Simulation summary

Sr2Mn2O5 (Pbam), +1.5% biaxial strain in the (010) plane, other dimensions held | MACE-MPA-0 (machine-learned potential) (remark: not the ground state) | E_strained − E_unstrained: 3.943 meV/atom | mean in-plane stress σ∥ (positive = tensile): 3.067 GPa
Ga6As3PSb2 (P1), +3% biaxial strain in the (001) plane | DFT (PBEsol) | E_strained − E_unstrained: 17.56 meV/atom | mean in-plane stress σ∥ (positive = tensile): 3.838 GPa
MgCo6Ge6 (P6/mmm), -3% biaxial strain in the (0001) plane | PET-OMAD-S (machine-learned potential) | E_strained − E_unstrained: 26.04 meV/atom | mean in-plane stress σ∥ (positive = tensile): -11.66 GPa
In2Al2N3As (Pm, no. 6), shear strain of +2.25% between the [100] and [010] directions | PET-MAD-S 1.6 (machine-learned potential) | E_strained − E_unstrained: 1.297 meV/atom | shear stress τ: 1.185 GPa